DFT results

Crystal; Space group; System; Method; Remark; Result
Ba2WO3F4; Cc; S on F's site, site 4a at 0.46 0.17 0.19, in the growth that favours it most; r²SCAN with HSE06 band edges; -; formation energy with Fermi level in mid gap 1.80 eV
C₃H₃KO₃; P2₁/c; hole carriers; r²SCAN + spin-orbit coupling; The holes are so heavy that they may hop rather than move in bands, which the calculation assumes; "Seebeck coefficient at 300 K (doping 1e+18 per cm³) 774 μV/K; Seebeck coefficient at 300 K (doping 1e+19 per cm³) 575 μV/K; Seebeck coefficient at 300 K (doping 1e+20 per cm³) 377 μV/K; Seebeck coefficient at 300 K (doping 1e+21 per cm³) 176 μV/K"
monoclinic Y2O3; C2/m; Dy on Y's site, site 4i at 0.19 0 0.14, in the growth that favours it most; r²SCAN with HSE06 band edges; further charges may be stable; formation energy with Fermi level in mid gap 0.12 eV
Ba₄O₁₅Sn₅Sr; P4/mmm; hole carriers; HSE06 + spin-orbit coupling; -; "Seebeck coefficient at 600 K (doping 1e+18 per cm³) 779 μV/K; Seebeck coefficient at 600 K (doping 1e+19 per cm³) 581 μV/K; Seebeck coefficient at 600 K (doping 1e+20 per cm³) 384 μV/K; Seebeck coefficient at 600 K (doping 1e+21 per cm³) 200 μV/K"
AgHfKSeTe₂; P2₁/m; substitutional Nb on the Hf site; HSE06; -; "transition level above valence band (0/-1) 0.50 eV; transition level below conduction band (0/-1) 0.12 eV"
AgAl₂Co; P4/mmm; -; r²SCAN + spin-orbit coupling; -; orbital moments (spins along a, Co) 0.023 μB
Li2(OH)I; Pnma; Ho on Li's site; r²SCAN with HSE06 band edges; 4f levels left out; "transition level below conduction band (+1/0) 0.96 eV; transition level below conduction band (0/-1) 0.19 eV"
Ba₃O₁₈P₄V₂; P1̄; substitutional Mn on the vanadium site; r²SCAN with HSE06 band edges; further charges may be stable; "transition level above valence band (+2/0) 0.20 eV; transition level below conduction band (+2/0) 3.02 eV; transition level above valence band (0/-1) 1.87 eV; transition level below conduction band (0/-1) 1.35 eV"